Calculated properties

We ran PET-MAD-S 1.6 (machine-learned potential) on the Bi2SSe2(010) surface (space group #62) (4.1 Å slab) and found that its γ_surf is 0.2 J/m². When the Au3Ni4(100) surface (space group #139) (4.1 Å slab) is calculated with vdW-DF2 (remark: doubtful: it includes the strain energy of another functional's geometry), the γ_surf is 1.2 J/m². When the SnRaF6(11-20) surface (space group #148) (7.6 Å slab) is calculated with r2SCAN (remark: doubtful: it includes the strain energy of another functional's geometry), the γ_surf is 0.3 J/m². When the TiLu2MgO6(010) surface (space group #14) (5.5 Å slab) is calculated with PBEsol, the γ_surf is 1.4 J/m².